DFT results

Q: What does HSE06 give for a neutral selenium monovacancy (site 2 of 2) in ordered SrS0.2Se0.8 (#139) (30-atom host supercell)?
A: The theoretical largest spacing between adjacent energy levels near the Fermi level is 2.040 eV, the theoretical gap between the highest occupied and lowest unoccupied levels is 0.518 eV, the M_tot per cell is 0.000 μB and the maximum site-projected spin moment is 0.000 μB.

Task: estimate the HLE16 result for tin at the lutetium position in fergusonite LuNbO4 (on 1 of 4 sublattice sites).
Answer: theoretical largest spacing between adjacent energy levels near the Fermi level 2.208 eV and theoretical gap between the highest occupied and lowest unoccupied levels 0.000 eV

Task: estimate the BEEF-vdW result for ordered Ta2Ge0.5Si0.5(101) surface (#124) (5.9 Å slab) (remark: doubtful: it includes the strain energy of another functional's geometry).
Answer: surface energy 2.5 J m-2

Task: estimate the r²SCAN result for carbon at the oxygen position (next to 1 In and 2 Ta) in wolframite InTaO4 (#13) (on 1 of 16 sublattice sites).
Answer: M_tot per cell 2 μB and maximum site-projected spin moment 1.171 μB

Q: What does r²SCAN give for a neutral lanthanum monovacancy in La2AsSe (#141) (32-atom host supercell)?
A: The D(E) averaged from about 0.4 eV below to about 0.4 eV above EF is 0.317 states/eV per atom.

Q: What does BEEF-vdW give for a neutral gallium monovacancy (5-fold site) in BaGa3Si (#107) (45-atom host supercell)?
A: The D(E) averaged from about 0.4 eV below to about 0.4 eV above EF is 0.291 states/eV per atom.

Task: estimate the PET-OMat-S (machine-learned potential) result for Mn3FePt4Ni5 (#8) (remark: not the ground state).
Answer: E_f -0.2 eV atom⁻¹

Task: estimate the HSE06 result for V2W5(001) surface (#12) (13.7 Å slab) (remark: doubtful: it includes the strain energy of another functional's geometry).
Answer: surface energy 4.1 J m-2

Task: estimate the PBEsol result for oxygen at the fluorine position (10-fold site) in β1-K2ThF6 (5.56% O doping).
Answer: M_tot per cell 1 μB and maximum site-projected spin moment 0.836 μB

Q: What does HSE06 give for CaNb11Au4 (#71) (short dopant–dopant distance) (remark: doubtful: it includes the strain energy of another functional's geometry)?
A: The pair binding energy (negative = bound) is -0.400 eV.

Q: What does PBEsol give for Au4Bi4O4Se3S (#44)?
A: The enthalpy of mixing ΔH_mix from the Cmme end members AuBiOS and AuBiOSe is 1.992 meV/atom.

Q: What does HSE06+D3(BJ) give for GeS2 (P21/c)?
A: The theoretical electronic band gap is 3.4 eV.
Experimentally, GeS2 (amorphous, glass) has an optical gap of 3.2 eV (approximate).

Q: What does r²SCAN give for La3NPBi (P21/m)?
A: The D(E) averaged from about 0.4 eV below to about 0.4 eV above EF is 0.102 states/eV per atom.

Q: What does PBEsol give for SrLaAu3(001) surface (#63) (6.9 Å slab)?
A: The work function Φ is 3.3 eV.

Task: estimate the r²SCAN result for WMoIrAg(010) surface (#25) (20.2 Å slab).
Answer: work function Φ 4.9 eV

Q: What does PBEsol give for BaCuSn3(100) surface (#107) (4.9 Å slab)?
A: The work function Φ is 3.9 eV.

Task: estimate the mBEEF result for tantalum at the calcium position in Ca6YSe8 (#139) (on 1 of 12 sublattice sites).
Answer: D(E) averaged from about 0.4 eV below to about 0.4 eV above EF 0.252 states/eV per atom

Q: What does HSE06 give for a neutral iridium monovacancy (next to 9 Ir and 3 Pt) in Ir2CoPt (#160) (36-atom host supercell)?
A: The D(E) averaged from about 0.4 eV below to about 0.4 eV above EF is 0.598 states/eV per atom.

Q: What does BEEF-vdW give for a neutral magnesium monovacancy (next to 6 Mg and 6 Sc) in Mg5Sc4 (#139) (27-atom host supercell, Sc-rich regime) (remark: doubtful: it includes the strain energy of another functional's geometry)?
A: The formation energy E_f is 1.4 eV.

Q: What does rev-vdW-DF2 give for lutetium at the tin position in fluorite-type PtSn2 (#225) (on 1 of 16 sublattice sites)?
A: The D(E) averaged from about 0.4 eV below to about 0.4 eV above EF is 0.392 states/eV per atom.

Task: estimate the r2SCAN+SOC result for tantalum at the zirconium position in Zr2N2Te (#164) (on 1 of 12 sublattice sites).
Answer: D(E) averaged from about 0.4 eV below to about 0.4 eV above EF 0.130 states/eV per atom

Task: estimate the Hartree-Fock result for In2Bi2Se5 (#164) (remark: doubtful).
Answer: theoretical largest spacing between adjacent energy levels near the Fermi level 2.733 eV and theoretical gap between the highest occupied and lowest unoccupied levels 2.733 eV

Task: estimate the r2SCAN+rVV10 result for β′-Mg9Si5 (remark: doubtful: it includes the strain energy of another functional's geometry).
Answer: E_f -0.1 eV atom⁻¹

Task: estimate the PBEsol result for Zr2TiN2(010) surface (#12) (6.9 Å slab).
Answer: surface energy 1.8 J m-2